DFT results

GGA-PBE run on Al2CeRe4 (Cmmm) finished: formation energy = -0.15 eV per atom
r2SCAN+U run on CuMn2F6 (P21/c) finished: formation energy = -2.59 eV per atom
r²SCAN run on KBiP2O7 (P1) finished: formation energy = -2.23 eV per atom
r²SCAN run on O6Pb2TcTi (Pm) finished: formation energy = -2.01 eV per atom
r2SCAN+rVV10 run on Cl6CuK2Na (Fm-3m) finished: formation energy = -1.58 eV per atom
r2SCAN+U run on CrNbV2O8 (Cm) finished: formation energy = -2.59 eV per atom
HSEsol run on Br6NbRb (F-43m) finished: formation energy = -1.23 eV per atom
r²SCAN run on CuMgMn3O12Ti3 (P1) finished: formation energy = -2.58 eV per atom